LDA predicts that a neutral Au-site vacancy (V$_{Au}$) (12-fold site) in CaAu$_{10}$Cu$_2$ (P$\bar{1}$) (26-site supercell) has a density of states within about 0.4 eV of the Fermi level of 0.282 states/eV per atom. LDA predicts that TiAu$_2$Cu (P4/mmm) has a density of states within about 0.2 eV of the Fermi level of 0.813 states/eV per atom, a mean Fermi velocity of 3.878 10⁵ m/s and a largest spin moment on one atom of 0.002 μB.